Simulation summary

WCoPt (Imm2) (+2% strain along the [010] axis, no transverse cell relaxation) was studied in PET-OMat-S (machine-learned potential), where its minimum optical phonon frequency ω_min at the Γ point (imaginary modes negative) equals 105.5 cm⁻¹.
Au₆InSn (P6̄m2) was studied in DFT (r2SCAN), where its electronic density of states near the Fermi level (within about 0.2 eV) equals 0.309 states/eV per atom.
Na₂CaSnCl₆ (R3) was studied in PET-OMAD-S (machine-learned potential), where its minimum optical phonon frequency ω_min at the Γ point (imaginary modes negative) equals 67.31 cm⁻¹.
HfZr₃N (Pm3̄m) was studied in hybrid DFT (HSE06) (remark: doubtful: it includes the strain energy of another functional's geometry), where its heat of formation equals -0.76 eV atom⁻¹.
Within PET-OMAD-S (machine-learned potential), CuHg₂BS₄ (I4̄) is found to have an atomic volume of 18.7 Å^3/atom.
ordered Sr₀.₅Ca₀.₅HgSn (P3m1) was studied in PET-OMAD-S (machine-learned potential), where its minimum optical phonon frequency ω_min at the Γ point (imaginary modes negative) equals 55.66 cm⁻¹.
ordered Cd₀.₅Zn₀.₅SiP₂ (I4̄) was studied in DFT (r2SCAN), where its heat of formation equals -0.33 eV atom⁻¹.
Within hybrid DFT (HSE06), NiSiGe (F4̄3m) (remark: doubtful: it includes the strain energy of another functional's geometry) is found to have a heat of formation of -0.22 eV atom⁻¹.
NbZrW (Imma) was studied in PBEsol+DMFT, where its maximum long-time d-shell magnetic moment in the paramagnetic phase equals 0.108 Bohr magnetons, its largest instantaneous d-shell magnetic moment equals 1.772 Bohr magnetons and its ratio of the quasiparticle effective mass to the band mass equals 1.047.
Within DFT (PBEsol), ordered Ge₀.₇₅Sn₀.₂₅Te (R3̄m) (remark: without LO-TO splitting) is found to have a highest Γ-point phonon frequency of 158 cm⁻¹.
Within DFT (r2SCAN), NbZrTa2N4 (Pmm2) is found to have an atomic volume of 10.9 Å^3/atom.
Na₂LiN₉ (C2/m) was studied in DFT (PBEsol), where its mass density equals 1.864 g/cm^3, its mean NN distance equals 1.487 Å, its unit-cell edge length a equals 6.088 Å, its unit-cell edge length b equals 10.58 Å, its cell length c equals 5.333 Å and its β (conventional cell) equals 111.9 degrees.